Computed values

crystal & space group & system & method & remark & result \\
\hline
ZrC (zirconium carbide) & Fm-3m, cubic & Ag substituting for C (Ag_C) & PBEsol on r²SCAN geometries & not checked against measurements & dissolution energy of Ag with bulk Ag and diamond as reference states 4.33 eV \\
Nb2N (diniobium nitride) & P-31m, trigonal & In at an interstitial site (In_i) & optB86b-vdW on r²SCAN geometries & not checked against measurements; a lower, disordered structure isn't counted; it pushes an atom of N off its site & E_sol(In) vs. bulk In 8.49 eV \\
amorphous CaMgSi2O6 with one added Ir atom & - & total charge -1, EF halfway between the band edges, sample mean over cells with the metal at each cell's lowest-energy site & r²SCAN & not checked against measurements; a learned potential made the glass & E_sol vs. bulk Ir 4.20 eV; solution energy with a gas-phase Ir atom as reference -2.91 eV \\
amorphous GeO2 with one added Co atom & - & total charge +1, EF halfway between the band edges, sample mean over cells with the metal at each cell's lowest-energy site & PBEsol on r²SCAN geometries & not checked against measurements; a learned potential made the glass & E_sol vs. bulk Co 1.38 eV; solution energy with a gas-phase Co atom as reference -4.44 eV \\